Computed values

LaPd [Cmcm] (r2SCAN-relaxed structure, a < c < b) was studied in r2SCAN + spin-orbit coupling, where its product ρλ of resistivity and mean free path (constant mean free path, along a) equals 13.0 ×10⁻¹⁶ Ω m², its product ρλ of resistivity and mean free path (constant mean free path, along b) equals 17.1 ×10⁻¹⁶ Ω m², its product ρλ of resistivity and mean free path (constant mean free path, along c) equals 9.35 ×10⁻¹⁶ Ω m² and its product ρλ of resistivity and mean free path (constant mean free path, from the conductivity's mean over directions) equals 12.4 ×10⁻¹⁶ Ω m². orthorhombic Cu₃Ge (with lattice parameters ordered a < b) was studied in DFT-PBEsol (remark: not checked against measurements), where its product ρλ of resistivity and mean free path (constant mean free path, along a) equals 8.48 ×10⁻¹⁶ Ω m², its product ρλ of resistivity and mean free path (constant mean free path, along b) equals 9.07 ×10⁻¹⁶ Ω m², its product ρλ of resistivity and mean free path (constant mean free path, along c) equals 11.4 ×10⁻¹⁶ Ω m² and its product ρλ of resistivity and mean free path (constant mean free path, averaged over directions) equals 9.49 ×10⁻¹⁶ Ω m². Rh₆Sn₄B [P6₃/mmc] (r2SCAN-optimized geometry) was studied in DFT (r2SCAN), where its product ρλ of resistivity and mean free path (constant mean free path, along a) equals 49.0 ×10⁻¹⁶ Ω m², its product ρλ of resistivity and mean free path (constant mean free path, along c) equals 22.3 ×10⁻¹⁶ Ω m² and its product ρλ of resistivity and mean free path (constant mean free path, from the conductivity's mean over directions) equals 35.0 ×10⁻¹⁶ Ω m². Within DFT (r2SCAN), L12 ScGa₃ [Pm3̄m] (remark: not checked against measurements) is found to have a product ρλ of resistivity and mean free path (constant mean free path) of 9.22 ×10⁻¹⁶ Ω m². Mg3In [R-3m] (r2SCAN structure) was studied in LAK, where its product ρλ of resistivity and mean free path (constant mean free path, along a) equals 12.5 ×10⁻¹⁶ Ω m², its product ρλ of resistivity and mean free path (constant mean free path, along c) equals 12.3 ×10⁻¹⁶ Ω m² and its product ρλ of resistivity and mean free path (constant mean free path, from the conductivity's mean over directions) equals 12.5 ×10⁻¹⁶ Ω m². ScIr3B [Pm-3m] (r2SCAN structure) was studied in LAK, where its product ρλ of resistivity and mean free path (constant mean free path) equals 14.3 ×10⁻¹⁶ Ω m². Within r2SCAN + spin-orbit coupling, NiAs-type RhTe (r2SCAN-optimized geometry) is found to have a product ρλ of resistivity and mean free path (constant mean free path, along a) of 12.6 ×10⁻¹⁶ Ω m², a product ρλ of resistivity and mean free path (constant mean free path, along c) of 8.65 ×10⁻¹⁶ Ω m² and a product ρλ of resistivity and mean free path (constant mean free path, from the conductivity's mean over directions) of 11.0 ×10⁻¹⁶ Ω m². Hg₂Cd [I4/mmm] (r2SCAN-optimized geometry) was studied in hybrid DFT (HSE06) (remark: the lattice has imaginary phonons at 295 K in one or more functionals), where its product ρλ of resistivity and mean free path (constant mean free path, along a) equals 12.2 ×10⁻¹⁶ Ω m², its product ρλ of resistivity and mean free path (constant mean free path, along c) equals 9.80 ×10⁻¹⁶ Ω m² and its product ρλ of resistivity and mean free path (constant mean free path, from the conductivity's mean over directions) equals 11.3 ×10⁻¹⁶ Ω m². Within r2SCAN + spin-orbit coupling, LuPt₂Si [Pnma] (r2SCAN-relaxed structure, c < b < a) is found to have a product ρλ of resistivity and mean free path (constant mean free path, along a) of 44.0 ×10⁻¹⁶ Ω m², a product ρλ of resistivity and mean free path (constant mean free path, along b) of 20.6 ×10⁻¹⁶ Ω m², a product ρλ of resistivity and mean free path (constant mean free path, along c) of 20.7 ×10⁻¹⁶ Ω m² and a product ρλ of resistivity and mean free path (constant mean free path, from the conductivity's mean over directions) of 25.1 ×10⁻¹⁶ Ω m². hexagonal Laves phase YOs₂ (r2SCAN-optimized geometry) was studied in hybrid DFT (HSE06), where its product ρλ of resistivity and mean free path (constant mean free path, along a) equals 14.1 ×10⁻¹⁶ Ω m², its product ρλ of resistivity and mean free path (constant mean free path, along c) equals 9.50 ×10⁻¹⁶ Ω m² and its product ρλ of resistivity and mean free path (constant mean free path, from the conductivity's mean over directions) equals 12.2 ×10⁻¹⁶ Ω m². Within DFT-PBEsol, ScAu₄ [I4/m] (r2SCAN-optimized geometry) is found to have a product ρλ of resistivity and mean free path (constant mean free path, along a) of 17.0 ×10⁻¹⁶ Ω m², a product ρλ of resistivity and mean free path (constant mean free path, along c) of 16.9 ×10⁻¹⁶ Ω m² and a product ρλ of resistivity and mean free path (constant mean free path, from the conductivity's mean over directions) of 16.9 ×10⁻¹⁶ Ω m². Within LAK, Cu₇Cd₄As [Pnnm] (r2SCAN cell and atomic positions, with b > a > c) is found to have a product ρλ of resistivity and mean free path (constant mean free path, along a) of 19.7 ×10⁻¹⁶ Ω m², a product ρλ of resistivity and mean free path (constant mean free path, along b) of 16.3 ×10⁻¹⁶ Ω m², a product ρλ of resistivity and mean free path (constant mean free path, along c) of 17.6 ×10⁻¹⁶ Ω m² and a product ρλ of resistivity and mean free path (constant mean free path, from the conductivity's mean over directions) of 17.8 ×10⁻¹⁶ Ω m².